Calculated properties

Formula & Case & Method & Remark & k$_t$^2 [%] \\
\hline
wurtzite ZnO with Na on 8.33% of the cation sites and Al on 8.33% of the cation sites & stress-free, one quasi-random Zn40Na4Al4O48 cell & DFT (LDA) & not checked against measurements & 9.3 \\
Ca and Si co-doped wurtzite Al$_{0.75}$Sc$_{0.25}$N (2.08% and 2.08% of cation sites, respectively) & 0 GPa, Al$_{34}$Sc$_{12}$SiCaN$_{48}$ quasirandom supercell, single configuration & DFT-HSE06 & the same calculation in r2SCAN+rVV10 missed its lab check & 15.1 \\
B and Lu co-doped wurtzite AlN (8.33% and 8.33% of cation sites, respectively) & 0 GPa, Al$_{40}$B$_4$Lu$_4$N$_{48}$ quasirandom supercell, single configuration & DFT-r2SCAN & the same calculation in r2SCAN+rVV10 missed its lab check & 7.0 \\
Mg and Zr co-doped wurtzite AlN (8.33% and 8.33% of cation sites, respectively) & (0001) film, -2% epitaxial strain, one Al$_{40}$Mg$_4$Zr$_4$N$_{48}$ SQS supercell & r²SCAN+rVV10 & this method missed its lab check & 6.2 \\
wurtzite Al$_{0.75}$Sc$_{0.25}$N alloyed with Ga at 16.7% of the cation sites & (0001) film, -2% epitaxial strain, one Al$_{28}$Sc$_{12}$Ga$_8$N$_{48}$ SQS supercell & DFT-PBEsol & the same calculation in r2SCAN+rVV10 missed its lab check & 6.9 \\
wurtzite AlN with Mg on 8.33% of the cation sites and Ti on 8.33% of the cation sites & (0001) film at -3% biaxial strain, one quasi-random Al40Mg4Ti4N48 cell & r²SCAN+rVV10 & this method missed its lab check & 3.8 \\
wurtzite Al$_{0.75}$Sc$_{0.25}$N with Zn on 2.08% of the cation sites and O on 2.08% of the anion sites & 0 GPa, Al$_{35}$Sc$_{12}$ZnN$_{47}$O quasirandom supercell, single configuration & DFT-r2SCAN & the same calculation in r2SCAN+rVV10 missed its lab check & 15.0 \\
B and Lu co-doped wurtzite AlN (4.17% and 4.17% of cation sites, respectively) & 0 GPa, Al$_{44}$B$_2$Lu$_2$N$_{48}$ quasirandom supercell, single configuration & DFT-HSE06 & the same calculation in r2SCAN+rVV10 missed its lab check & 7.2 \\
wurtzite ZnO with Mg on 66.7% of the cation sites & (0001) film at 0% biaxial strain, one quasi-random Mg32Zn16O48 cell & DFT-PBEsol & not checked against measurements & 19.1 \\
wurtzite Al0.67Sc0.33N with Zn on 4.17% of the cation sites and Hf on 4.17% of the cation sites & stress-free, one quasi-random Al28Sc16Hf2Zn2N48 cell & DFT-r2SCAN & the same calculation in r2SCAN+rVV10 missed its lab check & 21.6 \\
wurtzite GaN alloyed with Gd at 8.33% of the cation sites & (0001) film, 0% epitaxial strain, one Ga$_{44}$Gd$_4$N$_{48}$ SQS supercell & DFT (LDA) & not checked against measurements & 3.3 \\
wurtzite AlN alloyed with Lu at 8.33% of the cation sites & (0001) film, -3% epitaxial strain, one Al$_{44}$Lu$_4$N$_{48}$ SQS supercell & DFT-r2SCAN & the same calculation in r2SCAN+rVV10 missed its lab check & 3.1 \\
wurtzite GaN alloyed with Er at 16.7% of the cation sites & 0 GPa, Ga$_{40}$Er$_8$N$_{48}$ quasirandom supercell, single configuration & DFT-r2SCAN & not checked against measurements & 4.6 \\
wurtzite AlN alloyed with Gd at 8.33% of the cation sites & (0001) film, -2% epitaxial strain, one Al$_{44}$Gd$_4$N$_{48}$ SQS supercell & DFT (LDA) & the same calculation in r2SCAN+rVV10 missed its lab check & 5.2 \\
wurtzite GaN alloyed with B at 8.33% of the cation sites & 0 GPa, Ga$_{44}$B$_4$N$_{48}$ quasirandom supercell, single configuration & DFT-HSE06 & not checked against measurements & 0.9 \\
wurtzite AlN alloyed with B at 16.7% of the cation sites & (0001) film, +2% epitaxial strain, one Al$_{40}$B$_8$N$_{48}$ SQS supercell & DFT-r2SCAN & the same calculation in r2SCAN+rVV10 missed its lab check & 8.9 \\
Be and Si co-doped wurtzite AlN (8.33% and 8.33% of cation sites, respectively) & 0 GPa, Al$_{40}$Be$_4$Si$_4$N$_{48}$ quasirandom supercell, single configuration & DFT-HSE06 & the same calculation in r2SCAN+rVV10 missed its lab check & 6.0 \\
Ga and La co-doped wurtzite AlN (12.5% and 12.5% of cation sites, respectively) & 0 GPa, Al$_{36}$Ga$_6$La$_6$N$_{48}$ quasirandom supercell, single configuration & DFT-HSE06 & the same calculation in r2SCAN+rVV10 missed its lab check & 5.8 \\
wurtzite Al$_{0.83}$Sc$_{0.17}$N alloyed with Y at 4.17% of the cation sites & 0 GPa, Al$_{38}$Sc$_8$Y$_2$N$_{48}$ quasirandom supercell, single configuration & DFT-r2SCAN & the same calculation in r2SCAN+rVV10 missed its lab check & 11.5 \\
wurtzite Al$_{0.75}$Sc$_{0.25}$N alloyed with La at 16.7% of the cation sites & (0001) film, +2% epitaxial strain, one Al$_{28}$Sc$_{12}$La$_8$N$_{48}$ SQS supercell & r²SCAN+rVV10 & this method missed its lab check & 18.5 \\
Zn and Zr co-doped wurtzite GaN (16.7% and 16.7% of cation sites, respectively) & (0001) film, +2% epitaxial strain, one Ga$_{32}$Zn$_8$Zr$_8$N$_{48}$ SQS supercell & DFT-PBEsol & not checked against measurements & 13.5 \\
Ca and Sn co-doped wurtzite GaN (8.33% and 8.33% of cation sites, respectively) & 0 GPa, Ga$_{40}$Ca$_4$Sn$_4$N$_{48}$ quasirandom supercell, single configuration & r²SCAN+rVV10 & not checked against measurements & 3.0 \\
Zn and Si co-doped wurtzite AlN (25% and 25% of cation sites, respectively) & 0 GPa, Al$_{24}$Zn$_{12}$Si$_{12}$N$_{48}$ quasirandom supercell, single configuration & DFT-PBEsol & the same calculation in r2SCAN+rVV10 missed its lab check & 3.6 \\
Zn and Hf co-doped wurtzite GaN (8.33% and 8.33% of cation sites, respectively) & (0001) film, -2% epitaxial strain, one Ga$_{40}$Zn$_4$Hf$_4$N$_{48}$ SQS supercell & DFT (LDA) & not checked against measurements & 1.6 \\